DFT results

## tetragonal Y2Be2SiO7 (P-421m)
r2SCAN results
bulk modulus K: 173 GPa